hexagonal intermetallic BaPtZn(112̄0) slab [P6̄m2, no. 187], 17.5 Å slab; DFT-PBEsol; density of states N(E) averaged over approximately E_F ± 0.2 eV 0.385 states/eV per atom
hexagonal intermetallic Co₄Ni₃(0001) slab [P6₃/m, no. 176], 9.9 Å slab; DFT-PBEsol; density of states N(E) averaged over approximately E_F ± 0.2 eV 1.132 states/eV per atom; maximum local spin moment 1.795 μB